Calculated properties

Formula; Symmetry; Case; Functional; Remark; Result; expt.
Rh5Sn; Cmmm, orthorhombic; -; SevenNet-l3i5 (machine-learned potential); -; bulk modulus 222 GPa; -
Sr3Ru4Sn4; I-42m, tetragonal; neutral tin-site vacancy, 33 atoms/cell; r2SCAN meta-GGA; -; "mean outward shift of the defect site's first shell of neighbours -0.006 Å; largest shift of a host atom 0.294 Å"; -
Ag6InAl; P4/mmm, tetragonal; neutral aluminum-site vacancy, 32-atom supercell, referenced to the pure elements; PET-OMat-S (machine-learned potential); -; formation energy 0.74 eV; -
Hf2SnSe6; P-31m, trigonal; 2D form, 2-layer; HSE12; -; theoretical band gap 1.04 eV; -
TiIrGe; P-6m2; (11-20) surface, 10.6 Å film; r2SCAN meta-GGA; -; density of states within about 0.2 eV of the Fermi level 0.880 states/eV per atom; -
AgCd2GaSe4; Cm, monoclinic; neutral selenium-site vacancy (next to 1 Ag and 3 Cd), 32-atom supercell, referenced to the pure elements; r2SCAN meta-GGA; -; formation energy 2.04 eV; -
Hf6VC7; C2/m, monoclinic; neutral carbon-site vacancy (site 4 of 4), 42 atoms/cell; r2SCAN meta-GGA; -; density of states within about 0.4 eV of the Fermi level 0.198 states/eV per atom; -
hcp Y; P6_3/mmc, hexagonal; -; HSE06 hybrid DFT; -; theoretical band gap 0.00 eV; band gap = 0 eV (α, a metal, no gap)
CoAl5; I4/mcm, tetragonal; -; HLE17; -; density of states within about 0.4 eV of the Fermi level 0.338 states/eV per atom; -
Ta5Nb7; Cmmm, orthorhombic; neutral antisite niobium on the tantalum sublattice (site 2 of 3), in the niobium-rich limit, using a cell of 24 atoms; PET-MAD-S 1.6 (machine-learned potential); -; formation energy -0.01 eV; -
(001)-oriented Ti3MoC3 surface; Cmcm, orthorhombic; thickness t = 6.4 Å; DFT-LDA; -; work function 4.46 eV; -
HfTi3Nb2N6; P4/mmm, tetragonal; hafnium-site zirconium, sublattice concentration 1/4; DFT (PBEsol); -; substitution energy -0.01 eV; -
Ce2InGe2; P4/mbm; -; MACE-MPA-0 (machine-learned potential); -; "elastic constant C44 52.96 GPa; Poisson's ratio (Hill average) 0.289; longitudinal speed of sound in a polycrystal 3.688 km/s; transverse speed of sound in a polycrystal 2.008 km/s; elastic Debye temperature 229.5 K"; -
(11-20)-oriented Rb2NaRhCl6 surface; P-3m1, trigonal; thickness t = 10.4 Å; HSE06 hybrid DFT; -; theoretical smallest direct gap 3.199 eV; -
ScPtGa; P-6m2; Nb substituting for Sc, 1 in 12; HSE06 hybrid DFT; doubtful: the cells may differ in a second way, such as a distortion that only some of them made, so their differences needn't come from the stated change; density of states within about 0.4 eV of the Fermi level 0.381 states/eV per atom; -
(010)-oriented RuAl2 surface; Fddd, orthorhombic; thickness t = 12.0 Å; r2SCAN meta-GGA; -; "mean distance to the nearest neighbour 2.550 Å; distance between the film's outermost nuclei 11.06 Å; shortest distance between two atoms 2.529 Å"; -
Mo12Co3Ir; Fm-3, cubic; -; PET-OMat-S (machine-learned potential); -; bulk modulus 254 GPa; -
BeZnS2; I-42d; -; DFT (PBEsol); -; elastic Debye temperature 480.9 K; -
(100)-oriented BeZnGe2As4 surface; I-4, tetragonal; thickness t = 13.8 Å; r2SCAN meta-GGA; -; electron affinity 4.30 eV; -
(001)-oriented YHfSb surface; P4/nmm, tetragonal; thickness t = 8.1 Å; TM; doubtful; density of states within about 0.2 eV of the Fermi level 0.833 states/eV per atom; -
half-Heusler ZrRhSb; -; -; DFT-LDA; -; "theoretical widest gap near the Fermi level 1.198 eV; theoretical gap between filled and empty levels 1.198 eV"; -
Ba4Sn2Bi5; P2/m, monoclinic; -; PET-OMat-S (machine-learned potential); -; volume 39.1 Å³/atom; -
(001)-oriented TlFeBr3 surface; Pnma, orthorhombic; thickness t = 7.5 Å; r2SCAN meta-GGA; -; electron affinity 3.80 eV; -
Ta2Se; P4/nmm, tetragonal; -; r²SCAN+D3(BJ); -; formation energy -0.53 eV/atom; -
(001)-oriented ZnSiO3 surface; Pnma, orthorhombic; thickness t = 9.6 Å; rigid-ion Morse (force field); -; surface energy 1.80 J/m2; -
Li4Ti5O12; C2/c; Ga substituting for Ti (site 1 of 3), 1 in 10; DFT (PBEsol); -; "net spin moment of the cell 1 μB; largest spin moment on one atom 0.520 μB"; -
La6ZnIn5; Cmmm; (100) surface, 8.2 Å film; r2SCAN meta-GGA; -; theoretical band gap 0.00 eV; -
TiRhGe; -; (11-20) film, about 9 Å thick (on the ordered crystal's own axes), with Ir for the outermost Rh; r2SCAN meta-GGA; -; work function 4.60 eV; -
WPd12; Im-3; (001) surface, 3.7 Å film; HSEsol; -; work function 4.70 eV; -
Ba3SiO5; P-43m, cubic; -; TASK; -; "onset of strong absorption (10 per μm) 6.880 eV; reflectance at 589 nm 7.016 %; refractive index at 589 nm 1.721; extinction coefficient at 589 nm 0.000; refractive index at 193 nm 2.036; extinction coefficient at 193 nm 0.074"; -
Sn2Si5C; I-4; -; PET-MAD-S 1.6 (machine-learned potential); -; "elastic constant C44 68.74 GPa; highest zone-centre vibration of the computed cell 675.9 cm⁻¹; Poisson's ratio (Hill average) 0.234; longitudinal speed of sound in a polycrystal 6.297 km/s; transverse speed of sound in a polycrystal 3.709 km/s; elastic Debye temperature 452.0 K"; -
NiPt2Ag5; Cmmm, orthorhombic; -; r2SCAN meta-GGA; -; volume 15.9 Å³/atom; -